cubic Cu1 Ir2 Te4 (space group Fd3̄m, No. 227) | r2SCAN | partial DOS of Cu 3d states at EF per eV and Cu atom: 0.25 | partial DOS of Ir 5d states at EF per eV and Ir atom: 0.54 | partial DOS of Te 5s states at EF per eV and Te atom: 0.003 | partial DOS of Te 5p states at EF per eV and Te atom: 0.66
hexagonal Cu1 Sb1 (space group P6₃/mmc, No. 194) | r2SCAN | partial DOS of Cu 3d states at EF per eV and Cu atom: 0.14 | partial DOS of Sb 5s states at EF per eV and Sb atom: 0.057 | partial DOS of Sb 5p states at EF per eV and Sb atom: 0.58
tetragonal Mg1 Mn4 Pd15 (space group P4/mmm, No. 123) | r2SCAN | partial DOS of Mn 3d states at EF per eV and Mn atom: 0.20 | partial DOS of Pd 4d states at EF per eV and Pd atom: 0.87
hexagonal Al1 Ni1 Zr1 (space group P6̄2m, No. 189) | r2SCAN | partial DOS of Zr 4d states at EF per eV and Zr atom: 0.48 | partial DOS of Ni 3d states at EF per eV and Ni atom: 0.26 | partial DOS of Al 3p states at EF per eV and Al atom: 0.15
Ti3TaMn2 (space group P4/mmm) | r2SCAN | partial DOS of Ti 3d states at EF per eV and Ti atom: 0.61 | partial DOS of Ta 5d states at EF per eV and Ta atom: 0.90 | partial DOS of Mn 3d states at EF per eV and Mn atom: 0.96
rhombohedral Mn1 Ru3 Y2 (space group R3̄m, No. 166) | r2SCAN | partial DOS of Y 4d states at EF per eV and Y atom: 0.39 | partial DOS of Mn 3d states at EF per eV and Mn atom: 0.41 | partial DOS of Ru 4d states at EF per eV and Ru atom: 1.01
trigonal Br6 Cs2 Na1 Ni1 (space group P3̄m1, No. 164) | r2SCAN+U+rVV10 | partial DOS of Ni 3d states at EF per eV and Ni atom: 0.20 | partial DOS of Br 4p states at EF per eV and Br atom: 0.36
tetragonal Mg2 Ni1 Pd9 (space group P4/mmm, No. 123) | r2SCAN | partial DOS of Ni 3d states at EF per eV and Ni atom: 1.51 | partial DOS of Pd 4d states at EF per eV and Pd atom: 0.98
TiV6W (space group Amm2) | r2SCAN | partial DOS of Ti 3d states at EF per eV and Ti atom: 0.94 | partial DOS of V 3d states at EF per eV and V atom: 1.16 | partial DOS of W 5d states at EF per eV and W atom: 0.49
monoclinic Nb2 Rh1 Te4 (space group C2/m, No. 12) | r2SCAN | partial DOS of Rh 4d states at EF per eV and Rh atom: 0.74 | partial DOS of Nb 4d states at EF per eV and Nb atom: 0.73 | partial DOS of Te 5s states at EF per eV and Te atom: 0.030 | partial DOS of Te 5p states at EF per eV and Te atom: 0.18
orthorhombic Al1 Ba1 Ga2 Pd2 (space group Cmcm, No. 63) | r2SCAN | partial DOS of Ba 5d states at EF per eV and Ba atom: 0.51 | partial DOS of Pd 4d states at EF per eV and Pd atom: 0.26 | partial DOS of Ga 4s states at EF per eV and Ga atom: 0.030 | partial DOS of Ga 4p states at EF per eV and Ga atom: 0.45 | partial DOS of Al 3p states at EF per eV and Al atom: 0.37
monoclinic Au2 Pd1 V1 (space group P2₁/m, No. 11) | r2SCAN | partial DOS of V 3d states at EF per eV and V atom: 1.13 | partial DOS of Pd 4d states at EF per eV and Pd atom: 0.26 | partial DOS of Au 5d states at EF per eV and Au atom: 0.091
MnPd5Ag2 (space group I4/mmm) | r2SCAN | partial DOS of Mn 3d states at EF per eV and Mn atom: 0.17 | partial DOS of Pd 4d states at EF per eV and Pd atom: 0.86 | partial DOS of Ag 4d states at EF per eV and Ag atom: 0.078
hexagonal Au1 Si1 Y1 (space group P6̄m2, No. 187) | r2SCAN | partial DOS of Y 4d states at EF per eV and Y atom: 0.80 | partial DOS of Au 5d states at EF per eV and Au atom: 0.10 | partial DOS of Si 3p states at EF per eV and Si atom: 0.35
orthorhombic Co5 Rh1 W2 (space group Amm2, No. 38) | r2SCAN | partial DOS of W 5d states at EF per eV and W atom: 0.33 | partial DOS of Co 3d states at EF per eV and Co atom: 0.61 | partial DOS of Rh 4d states at EF per eV and Rh atom: 0.39
orthorhombic Ag2 Ca3 Pd2 (space group Cmmm, No. 65) | r2SCAN | partial DOS of Ca 3d states at EF per eV and Ca atom: 0.36 | partial DOS of Pd 4d states at EF per eV and Pd atom: 0.13 | partial DOS of Ag 4d states at EF per eV and Ag atom: 0.033